{"formula": "Ga2 O4 V1", "sg": "Imma", "case": "wavelength: 633, thickness: 10", "xc": "r2SCAN", "reflectance R at λ = 633 nm [%]": 12, "localized surface plasmon resonance quality factor −ε1/ε2 at 633 nm": 0.00, "color coordinate L*": 43, "a* value": -3, "color coordinate b*": 2, "C* value in CIELAB colour space": 4}